DFT results

We ran ωB97M-V//ωB97X-D3(BJ) on the gas-phase ion-pair formation e⁻ + isoprene → CH2CHC(CH2)2⁺ (rearranged) + H⁻ + e⁻ (parent molecule: 2-methyl-1,3-butadiene) (remark: not checked against measurements; unsure, as CCSD(T) disagrees) and found that its minimum energy thermochemically required for the reaction at 0 K is 10.86 eV.